Crystal, Case, Method, Remark, Isotropic hyperfine parameter a for zirconium-91 [MHz]
monoclinic zirconia, "La_Zr-H_i associate, charge -1, spin 1/2, about C1 symmetry, nucleus: Zr with 7 O at 2.09 to 2.27 Å, 3.32 Å from the atom with the most spin", r2SCAN on HSE06 geometries, "hardly checked against measurements for such a metal; this charge is never the stable one; much of the isotropic part may be the PAW potential's error; the isotropic part is numerically unsure by about 3 MHz; the orbital term is left out, and may be large; the isotropic part lacks core polarization; in a test radical the isotropic part was over 25% off the all-electron value", 21.8